| crystal | space group | system | theory | remark | E_vac − E_VBM [eV] |
|---|---|---|---|---|---|
| In2GeTe | I-42d | (110) surface, 6.8 Å film | r2SCAN | - | 4.9 |
| Ag2TeS2Se(010) slab | Cmc21, orthorhombic | t_film = 4.2 Å | optB88-vdW | - | 5.2 |
| BeCdSn2As4(100) slab | I-4, tetragonal | t_film = 5.8 Å | PBEsol | - | 4.8 |
| Ba2BiI(11-20) slab | R-3m, rhombohedral | t_film = 12.6 Å | PBEsol | - | 3.3 |
| LiSeAsS | Cm | (010) surface, 5.3 Å film | HSEsol | - | 5.7 |
| ZrSn2Se6 | - | nanosheet | r2SCAN | - | 6.5 |
| Ta3AsP2(11-20) slab | P-6m2, hexagonal | t_film = 6.6 Å | HISS | - | 4.6 |
| CrSeBr | Pmmn | sheet, 1 layer | LDA | - | 5.7 |
| BiF2Cl(001) slab | Cmcm, orthorhombic | t_film = 7.2 Å | HSE06 | - | 8.9 |
| CoVO4(100) slab | C2/m, monoclinic | t_film = 11.0 Å | r2SCAN | - | 8.2 |
| In2GaNSb2 | P3m1 | (11-20) surface, 4.1 Å film | HSE06 | doubtful: this k-mesh is coarse for a metal | 5.5 |
| 2H-YCuO2(11-20) slab | - | t_film = 5.3 Å | r2SCAN | - | 3.7 |
| MgZnTe2 | - | (110)-cut slab, thickness ≈ 11 Å, S substituted for the outermost Te | HSE06 | - | 5.9 |
| NaRaIrH6(110) slab | F-43m, cubic | t_film = 8.4 Å | PBEsol | doubtful: the cells may differ in a second way, such as a distortion that only some of them made, so their differences needn't come from the stated change | 4.6 |
| Cd5S3SeTe(100) slab | Imm2, orthorhombic | t_film = 6.4 Å | r2SCAN | - | 5.5 |
| Mg2V2O7(110) slab | C2/m, monoclinic | t_film = 10.1 Å | r²SCAN+D3(BJ) | - | 7.9 |
| WMoAl2N4(11-20) slab | P3m1, trigonal | t_film = 4.5 Å | HISS | - | 3.8 |
| Mg2CuAs2O8 | P-1 | (001) surface, 18.6 Å film | r2SCAN | - | 7.5 |
| LiAgC2 | P-6m2 | (11-20) surface, 9.4 Å film | HISS | - | 6.9 |
| RbSrCl2Br | P4/mbm | (100) surface, 11.4 Å film | MVS | - | 7.1 |
| Hf2SSe3 | Pmn21, orthorhombic | nanosheet, 2 monolayers | HSE06+D3 | doubtful | 6.1 |
| Na3Ca2TaO6(001) slab | Fddd, orthorhombic | t_film = 9.8 Å | optB88-vdW | - | 3.9 |
| cotunnite PbCl2 | Pnma | (001) surface, 14.9 Å film | HSE06 | - | 7.8 |
| Tl3SeF(010) slab | P21/m, monoclinic | t_film = 8.5 Å | HSEsol | - | 4.7 |
| Pd2GeO6 | - | neutral O vacancy (next to 3 Pd) in a sheet, 27-atom cell | LDA | doubtful | 8.0 |
| cubic Ca2Sn(111) slab | Fm-3m, cubic | t_film = 8.6 Å | r2SCAN | - | 3.1 |
| GeO2(010) slab | Pna21, orthorhombic | t_film = 14.3 Å | PBEsol | - | 7.9 |
| Ca2Ru3O8 | C2/m | (110) surface, 5.0 Å film | HSE06 | - | 5.0 |
| LiZnCl3 | Cmc21, orthorhombic | nanosheet, 3 monolayers | r²SCAN+D3(BJ) | - | 8.1 |
| Fr2NiCl6(110) slab | Fm-3m, cubic | t_film = 10.9 Å | PBEsol | - | 6.6 |
| YAgS2(11-20) slab | P3m1, trigonal | t_film = 10.0 Å | PBEsol | - | 5.1 |
| TlCdSbBr6(11-20) slab | P312, trigonal | t_film = 3.6 Å | HSE06 | - | 6.9 |